DFT results

1. O vacancy with added H near the interface of orthorhombic Hf$_{0.5}$Zr$_{0.5}$O$_2$(100) on amorphous SiO$_2$, d$_{int}$ = 5.7 Å (in a-SiO$_2$, from interface #1): TASK (remark: one site in one model; the passivant doesn't stay bonded at the defect; includes a wider rearrangement of the stack; the same calculation in HSE06 missed its lab check) ε(+3/+1) above the valence band of orthorhombic-phase Hf$_{0.5}$Zr$_{0.5}$O$_2$ 1.67 eV
2. V_O–2H complex near the o-Hf$_{0.5}$Zr$_{0.5}$O$_2$(100)/a-Al$_2$O$_3$ interface, d$_{int}$ = 0.0 Å (in a-Al$_2$O$_3$, from interface #1): DFT-r2SCAN (remark: one site in one model; a metastable level in HSE06; the passivant doesn't stay bonded at the defect; a nearby site is lower; a lower state of another sort isn't counted; its depth differs with its charge; the same calculation in HSE06 missed its lab check) ε(+4/+3) above the valence band of orthorhombic-phase Hf$_{0.5}$Zr$_{0.5}$O$_2$ 3.35 eV